Calculated properties

Task: estimate the r2SCAN+rVV10 result for a free-standing (111) film of 6 cation layers cut from monoclinic (P21/c) Hf0.5Zr0.5O2 (Hf and Zr in alternate planes, bare, doped with 1 Ti for Hf per 49 Å² cell, dopants in the outermost cation layer) (remark: not checked against measurements; the k-mesh can miss a band edge).
Answer: dopant-side surface ionization potential 7.42 eV, VBM depth below the far-side vacuum level 7.18 eV, χ (dopant-side surface) 3.69 eV, electron affinity of the far surface 3.45 eV and calculated band gap E_g (counting any surface states) 3.73 eV

Task: estimate the PBEsol result for intergranular fluorine diffusion along the Σ3(111)[1-10] symmetrical tilt boundary in fcc aluminum (remark: the same calculation in r2SCAN missed its lab check).
Answer: relative stability of substitutional F (energy above the lowest-energy F state there) 0.00 eV, relative energy of the substitutional F–vacancy pair on Al sites, referenced to the most stable F state there 0.16 eV and interstitial F energy relative to the most stable F site there 0.19 eV

Q: What does LC-ωPBE-D3(BJ)/SMD//B3LYP-D4 give for H3PO4-mediated Si–N bond breaking with H3O⁺ participation in the Si(NH2)2F-NHSiH3 cluster model of SiN_x in aqueous media (explicit solvation by 3 extra waters, 1 molar etchant in preassociated form, associative channel) (remark: this method missed its lab check)?
A: The Gibbs free energy of the fourth transition state (H transfer) relative to the separated reactants at 25 °C is -87.8 kJ mol⁻¹ and the Gibbs free energy of TS6 (Si-N bond cleavage) relative to the separated reactants at 25 °C is -85.3 kJ mol⁻¹.

Q: What does BEEF-vdW on rev-vdW-DF2 geometries give for an ordered monolayer of the carboxylic acid C19H38O2 (R-COOH → RCOO* + ½ H2, R = octadecyl) on clean Cu(110) (molecules packed at 4.46 per nm², 2 to a cell) (remark: not checked against measurements)?
A: The substrate workfunction (WF) before SAM deposition is 4.65 eV.

Task: estimate the ωB97M-V//ωB97X-D3(BJ) result for the gas-phase ion-pair formation e⁻ + CoF(iPr-amd) → CoF⁻ + iPr-amd⁺ (rearranged) + e⁻ (iPr-amd: N,N'-diisopropylacetamidinato) (remark: not checked against measurements).
Answer: thermochemical onset at 0 K 8.13 eV

Q: What does r2SCAN+rVV10 give for the band of the O-H stretch of weakly hydrogen-bonded OH bonded to Si (the higher in wavenumber of 2 such; 2 modes per cell) at the reacting site after the step O-Ru(C5H5)* + HCOOH → O-Ru(O2CH)* + CpH (earlier: RuCp2 binds at O-H and loses Cp as CpH) on α-cristobalite SiO2(101) with a single-silanol density of 4.9 nm⁻² (cell area 1.6 nm²) (remark: such values missed their lab check in r2SCAN+rVV10; the product may have lower forms)?
A: The harmonic wavenumber of the lowest mode in the band is 3737 cm-1 and the ν̃_harm of the band's highest-wavenumber component is 3769 cm-1.

Q: What does r2SCAN on HSE06 geometries give for Pt replacing Si (PtSi) in 4H-silicon carbide (4H polytype, charge -1, spin 3/2, on the hexagonal site of Si, about C3v symmetry, nucleus: C with 3 Si at 1.84 Å and 1 Pt at 2.09 Å, 2.09 Å from the atom with the most spin)?
A: The spin-up minus spin-down electron count in the atom's Voronoi cell is 0.258 electrons.

Task: estimate the HSE06 result for a silicon dangling bond bonded to three C with P substituted for the silicon atom, near the interface of Al2O3 on 4H-SiC(0001) (0.9 Å from the Al2O3/4H-SiC(0001) Si-face interface (interface 1), on the 4H-SiC side) (remark: one site in one model; shallow levels aren't counted).
Answer: equilibrium defect charge at E_F − E_V = 0, referenced to the 4H-SiC valence band 1 e and stable defect charge in the n-type limit (E_F = E_CBM) of 4H-SiC 0.00 e

Q: What does RPBE on rescaled r2SCAN geometries give for an unsupported Ø 0.93 nm nanowire with [100] axial orientation, made of Mo2N (dimolybdenum nitride) [#141] (24 atoms per unit cell, composition Mo16N8) (remark: not checked against measurements)?
A: The energy per atom relative to the bulk crystal at 0 K is 0.621 eV atom⁻¹ and the excess energy normalized by the nominal surface area at 0 K is 1.90 J/m².

Q: What does binary-encounter-Bethe (BEB) theory on G0W0 levels//ωB97X-D3(BJ) give for gaseous Zr(vinyl)(OMe)3 (name: trimethoxo(vinyl)zirconium) (remark: not checked against measurements)?
A: The peak electron-impact TICS is 25.2 Å² and the position of the maximum in the electron ionisation cross-section is 78 eV.

Task: estimate the harmonic transition-state theory on RPBE//rev-vdW-DF2 result for the reaction HCOOH* → HCOO* + H* on Ir(111) precovered with 2.9 CH2CHCH2 per nm² (1.03 nm² cell) (remark: any barrier to entering the layer is left out).
Answer: log10 of the reactive sticking coefficient at 300 °C, neglecting site blocking by the layer -7.8

Q: What does r2SCAN give for an O atom (bonded to 3 Ga; 2.85 Å from the defect) at an O vacancy (charge 0; the missing O was bonded to 3 Ga; nearest metals Ga at 1.4 Å, Ga at 1.6 Å, Ga at 2.0 Å, Ga at 2.8 Å and Zn at 3.1 Å) in amorphous gallium zinc oxide with an atomic Ga:Zn ratio of 5:1 (remark: not checked against measurements; a learned potential made the glass; with the core hole its sign may differ)?
A: The O 1s XPS binding energy shift (initial-state approximation) referenced to the mean of all O sites in the defect-free film is -0.10 eV and the initial-state O 1s core-level binding energy shift relative to the same atom in the defect-free structure is -0.01 eV.

Task: estimate the DD-RSH-CAM result for S on Se's site in orthorhombic Sb2Se3 [Pnma] (on the 4c site with 3 Sb neighbours at a mean 2.76 Å).
Answer: closest sulfur–selenium distance, charge state +2 2.24 Å and S dopant offset from the lattice site at q = +2 0.88 Å

Q: What does r2SCAN on HSE06 geometries give for a N–N defect pair (NO–NO) in MgO (magnesium oxide) [#225] (charge -1, spin 1/2, about D2h symmetry)?
A: The sum of Mg atomic spin populations is 0.05 electrons, the sum of N atomic spin populations is 0.88 electrons and the sum of O atomic spin populations is 0.07 electrons.

Q: What does harmonic transition-state theory on RPBE//rev-vdW-DF2 give for the elementary step Ni(CH2CHCH2)2* → Ni(CH2CHCH2)* + CH2CHCH2* on NiAl(110) (Al/Ni termination) precovered with 2.1 CH3CH(CH2)CH3 per nm² (surface cell area 0.94 nm²) (remark: may be too fast, as any rise to the separated fragments isn't counted; the reactant is unbound in this method, so this means little)?
A: The log10(k_f/s⁻¹) at 200 °C is 13.0, the log10(k_f/s⁻¹) at 300 °C is 13.1 and the log10(k_f/s⁻¹) at 400 °C is 13.1.

Q: What does r2SCAN give for an added oxygen atom in amorphous Ru46W28N26 (averaged over supercells, most stable site in each) (remark: a most stable site has a host atom moved to another place, and a lower one may have been missed; a learned potential made the glass)?
A: The distance from O to the nearest host atom is 2.01 Å and the N_c of O is 3.7.

Task: estimate the PBEsol result for wurtzite ZnO with Zr on 2.08% of the cation sites and compensating vacancies on 2.08% of the cation sites (stress-free, one quasi-random Zn46ZrO48 cell, lowest unconstrained path found for polarization reversal in 48 formula units) (remark: not checked against measurements).
Answer: ferroelectric switching barrier 48.0 meV per formula unit

Q: What does rev-vdW-DF2 give for the reaction Ti(C6H6)2* → Ti(C6H6)* + C6H6* on Si/Ti-terminated C54-TiSi2(131) (axes a < b < c) (remark: this method puts whole depositions too far uphill)?
A: The energy of reaction with all species adsorbed separately is -2.03 eV.

Q: What does transition-state theory on rev-vdW-DF2//r2SCAN+rVV10 give for the etch step (*N)3Si(NH2) + HF(g) → (*N)3SiF + NH3(g) (HF replacing NH2, with a neighbouring group of the surface as the proton's relay) on a-Si3N4 (NH2 areal density = 4.3 nm⁻², NH areal density = 4.3 nm⁻²) (initial coordination shell of the reacting Si: 4 N at 1.72, 1.75, 1.77 and 1.77 Å, scissile bond 1.72 Å, supercell area 1.16 nm²) (remark: r2SCAN+rVV10 missed its lab check on barriers; its edge-sharing tetrahedra may be unusually reactive; one patch of a glass that a learned potential made; one site of one small amorphous model; the surface is metastable, as it has a lower form)?
A: The log10(r/s⁻¹) for barrier crossing per vacant site from the gas at 1 Torr and 250 °C is -1.5, the log10(r/s⁻¹) for barrier crossing per vacant site from the gas at 1 Torr and 600 °C is -0.3, the log base 10 of the per-second reaction rate constant of the adsorbed species at 25 °C is -9.3, the log base 10 of the per-second reaction rate constant of the adsorbed species at 250 °C is -0.2 and the log base 10 of the per-second reaction rate constant of the adsorbed species at 600 °C is 4.7.

Task: estimate the ωB97M-V//ωB97X-D3(BJ) result for the gas-phase oxidative-addition pathway from NiCl2 + CH3CH2I to Ni(C2H5)Cl2I.
Answer: κ_Eckart (highest TS, 100 °C) 1, κ_Eckart (highest TS, 200 °C) 1, κ_Eckart (highest TS, 300 °C) 1 and κ_Eckart (highest TS, 400 °C) 1

Task: estimate the ωB97M-V//ωB97X-D3(BJ) result for the gas-phase dissociation W(CO)5(NMe3)⁻ → W(CO)4(NMe3)⁻ + CO (remark: not checked against measurements).
Answer: 0 K dissociation energy 1.16 eV

Q: What does r2SCAN+rVV10 give for the band of the bend of NH bonded to three Al (the higher in wavenumber of 2 such; one mode per cell) at the reacting site before the step O-H* + HfCl4 → O-HfCl3* + HCl on OH/H-terminated AlN(10-10) (one OH on each surface Al, one H on each surface N) (cell area 0.9 nm²) (remark: not checked against measurements)?
A: The IR intensity per cell with the field normal to the surface is 0.1 km/mol.

Q: What does optB88-vdW//rev-vdW-DF2 give for the reaction HCOOH* → CHOH* + O* on Ru(10-15) precovered with 2.2 TMM per nm² (1.35 nm² cell, tmm: trimethylenemethane) (remark: the same calculation in rev-vdW-DF2 missed its lab check on clean surfaces' barriers; the layer has a lower arrangement that the search missed; counts from the reactant's rearranged layer; the search may have missed a lower arrangement of the layer; any barrier to entering the layer is left out)?
A: The transition-state energy referenced to the vapour-phase reactant is -0.55 eV.

Task: estimate the transition-state theory on PBEsol with r2SCAN+rVV10's prefactor result for a single Co adatom at a close-packed step on the Au(100) surface (remark: the same calculation in r2SCAN+rVV10 missed its lab check on barriers).
Answer: on-terrace surface-diffusion hopping rate per path at 25 °C 2.2e-06 s⁻¹, on-terrace surface-diffusion hopping rate per path at 100 °C 0.011 s⁻¹, on-terrace surface-diffusion hopping rate per path at 250 °C 170 s⁻¹ and on-terrace surface-diffusion hopping rate per path at 400 °C 35000 s⁻¹

Task: estimate the HSE06 result for F on O's site next to a vacancy of Be in wurtzite BeO [P63mc] (in its lowest form at each charge) (remark: not checked against measurements).
Answer: lowest principal value of the force dipole tensor at defect charge q = -1, Fermi level at the top of the valence band (positive when it dilates the crystal) 0.9 eV, median eigenvalue of P_ij for q = -1 and E_F = E_v (positive = lattice expansion) 7.0 eV and maximum eigenvalue of the elastic dipole tensor P_ij for q = -1 and E_F = E_VBM (positive = expansive) 7.7 eV

Task: estimate the HSE06 result for a N–La defect pair (NO–LaZr) in monoclinic zirconium dioxide (charge +3, spin 1/2, on the O site with 3 Zr at a mean 2.09 Å, about C1 symmetry, nucleus: O with 1 N at 1.34 Å, 2 Zr at 2.19 to 2.44 Å and 1 La at 2.40 Å, 1.34 Å from the atom with the most spin).
Answer: ¹⁷O A-tensor eigenvalue of smallest magnitude 10.8 MHz, ¹⁷O principal hyperfine coupling constant (middle by magnitude) 13.3 MHz, ¹⁷O HFC principal value A_ii (greatest in magnitude) -72.8 MHz and core spin-polarisation contribution to A_iso(¹⁷O) 21.3 MHz

Task: estimate the optB88-vdW//rev-vdW-DF2 result for RhH(CO)4 on CO/Rh(111) at a precoverage of 7.9 CO/nm² (surface cell area 1.01 nm²) (remark: the same calculation in rev-vdW-DF2 missed its lab check on clean surfaces; a bond is so stretched that an adsorbate may be little more than its pieces; a ligand is bound by another atom than usual; a pose with a barely broken bond is lower; an adsorbed state may be short-lived).
Answer: E_ad (negative = bound) -2.61 eV

Task: estimate the rev-vdW-DF2 result for the reaction SiHCl3* → SiCl3* + H* on Si-terminated NbSi2(10-12) precovered with 5.2 I per nm² (1.53 nm² cell) (remark: this method missed its lab check on clean surfaces' barriers).
Answer: transition-state energy referenced to the vapour-phase reactant 0.37 eV

Task: estimate the r2SCAN result for vacancy-mediated Cr diffusion in HfN (hafnium nitride) [#225] (Hf-substitutional, in a pair with V_Hf, rich limits at Δμ_i = 0 or zero vacancy formation energy, whichever is reached first, without other compounds) (remark: this method missed its lab check; diffusion in real samples may be far faster).
Answer: activation energy of diffusion with equilibrium vacancies, Hf-rich 4.41 eV and activation energy of diffusion with equilibrium vacancies, N-rich 3.53 eV

Q: What does PBE0-D3(BJ)/SMD//B3LYP-D4 give for the wet-etch reaction in which liquid water breaks the Si-Si bond of silicon modeled as a SiH2(SiH3)-SiH3 cluster (direct mechanism in pure water, no adduct, 6 extra explicit H2O) (remark: this method missed its lab check)?
A: The Gibbs free energy of activation ΔG‡ at 25 °C for the greatest climb from the reactants or any previously reached minimum is 114.8 kJ mol⁻¹ and the log10 of the per-bond transition state theory rate in s⁻¹ at 25 °C in pure H2O is -7.3.

Task: estimate the PBEsol ΔSCF on r2SCAN+rVV10 geometries result for a surface In atom (bonded to 4 O, and to 2 F of the adsorbate; 1.2 Å below the adsorbate-free surface's top heavy atom) beside reacted F2 (split into 2 × F (on In)) on clean (111) facet of bixbyite-structured In2O3 (areal coverage of 0.56 per square nanometer) (remark: its lab check passed, but had no case like this; its calibration, in a metal, may not carry over; other products may be lower).
Answer: BE(In 3d5/2) relative to E_vac of the surface prior to adsorption (single-line experimental calibration) 449.89 eV

Task: estimate the rev-vdW-DF2 on r2SCAN+rVV10 geometries result for one H2 molecule in non-crystalline ZnSnO3 (most stable location in one simulation box, center-to-nearest-atom distance in undisturbed glass: 2.32 Å, shortest contact: H···O 2.23 Å) (remark: not checked against measurements; a learned potential made the glass; for the intact gas, which may also react with the glass).
Answer: dissolution energy (referenced to the free gas, negative if favorable) 0.37 eV